{"formula": "Cu2AuAsSe3S", "sg": "Cm, No. 8", "xc": "DFT-LDA", "remark": "doubtful: it includes the strain energy of another functional's geometry", "enthalpy of mixing ΔH_mix from the P-42m end members AuCu2AsS4 and AuCu2AsSe4 [meV per atom]": 0.385}